formula & space group & case & theory & remark & result \\
\hline
In6O (indium oxide) & R-3m & - & MACE-MPA-0 (machine-learned potential) & - & formation energy -0.21 eV/atom \\
Sn2NF4Br & Pmmm & - & DFT (LDA) & - & density of states within about 0.2 eV of the Fermi level 0.653 states/eV per atom \\
NbTi3O8 (niobium titanium oxide) & Pmm2 & under biaxial strain of -2.4% in the (010) plane & MACE-MPA-0 (machine-learned potential) & - & energy relative to the unstrained cell 10.17 meV/atom; mean in-plane stress, positive in tension -3.828 GPa \\
LT-TiPtGe & - & under biaxial strain of -0.5% in the (111) plane & DFT-PBE & - & calculated band gap 0.90 eV \\
La1 N1 O2 Ti1 & I212121 & - & DFT-PBEsol & - & calculated smallest direct gap 1.358 eV \\
Hf1 S1 Se3 Zr1 & P3m1 & under biaxial strain of -0.75% in the (0001) plane & hybrid DFT (HSE06) & - & calculated smallest direct gap 1.661 eV \\
Ti3Al & P63/mmc & +3.6% shear strain between [0001] and [1-100] & DFT (r2SCAN) & without LO-TO splitting & highest zone-center phonon 323 cm-1 \\
Ta6O13 & C2/m & +0.8% biaxial strain in the (001) plane & rSCAN & - & density of states within about 0.4 eV of the Fermi level 0.272 states/eV per atom \\
SnSi2 (tin silicide) & I-4m2 & - & DFT-PBE & - & lattice constant a 4.141 Å; lattice constant c 17.64 Å; density 3.841 g/cm³; mean distance to the nearest neighbour 2.512 Å; shortest distance from Sn to another atom 2.590 Å \\
Fe-Pt-Ni compound FePtNi2 & P-6m2 & uniaxially strained by +2.4% along [1-100], zero transverse strain & DFT-PBE & - & density of states within about 0.2 eV of the Fermi level 1.131 states/eV per atom; mean Fermi velocity 2.797 10⁵ m/s; spin polarisation near the Fermi level -67.34 %; largest spin moment on one atom 2.755 μB; energy relative to the unstrained cell 6.746 meV/atom; uniaxial stress, positive in tension 7.562 GPa \\
Fe-Co-Pd compound Fe2CoPd & P-6m2 & - & DFT-PBEsol & - & density of states within about 0.2 eV of the Fermi level 1.155 states/eV per atom; mean Fermi velocity 2.429 10⁵ m/s; spin polarisation near the Fermi level -66.61 %; largest spin moment on one atom 2.607 μB \\
As1 Ga3 N4 & P3m1 & - & PBE0 & - & calculated smallest direct gap 1.672 eV \\